{"compound": "orthorhombic CaSO4(100)/t-HfO2(101) heterostructure", "method": "r2SCAN+rVV10 with HSE06 band edges", "band offset VBM(film) − VBM(substrate) [eV]": -0.456, "band offset CBM(film) − CBM(substrate) [eV]": 1.46}
{"compound": "orthorhombic BaBr2(100)/hexagonal BaNiO3(11-20) heterostructure", "method": "r2SCAN+rVV10 with HSE06 band edges", "band offset VBM(film) − VBM(substrate) [eV]": 1.37, "band offset CBM(film) − CBM(substrate) [eV]": 3.37}